DFT results

When Pu2O2BrCl (No. 99) is calculated with r2SCAN+rVV10, the electron mass (in the ab plane) is 2.7 m_e and the electron mass (along c) is 24 m_e. We ran r²SCAN on Mn4Co3Ni (No. 139) and found that its states at the Fermi level is 0.78 per eV per atom. When NbV3O8 (No. 8) is calculated with r2SCAN+U, the electron density of states mass is 13 m_e, the effective density of conduction states at 300 K is 1.2e+21 per cm³, the distance to the next conduction band of its spin is 0.16 eV, the hole mass is 28 m_e, the hole density of states mass is 15 m_e and the effective density of valence states at 300 K is 1.4e+21 per cm³. We ran r2SCAN+rVV10 on Tl2Np3SnS8 (R3m) and found that its energy of formation is -1.26 eV per atom. When La2Pt4Zn3Sn (No. 115) is calculated with r²SCAN, the states at the Fermi level is 0.57 per eV per atom. When Cs2LiGaF6 (No. 164) is calculated with r²SCAN, the field gradient Vzz (F) is 7.93 ×10²¹ V/m² and the field gradient's asymmetry (F) is 0.25. We ran r²SCAN on HfRu2Zn (P4/mmm) (remark: metallic, and in good metals electrons carry most of the heat) and found that its bulk over shear modulus is 2.19, its longitudinal sound speed is 5.18 km/s, its transverse sound speed is 2.76 km/s, its mean sound speed is 3.08 km/s, its Debye temperature is 371 K and its minimum lattice thermal conductivity is 0.97 W/(m K). When Gd5Mo2O12 (No. 1) is calculated with r2SCAN+U, the electrons per atom (filled shells, O 2p) is 4.9 and the band centre from the valence band top (filled shells, O 2p) is -3.43 eV.